AlBN$_2$ (space group Cm)
functional: rev-vdW-DF2
formation energy per atom: -1.08 eV atom⁻¹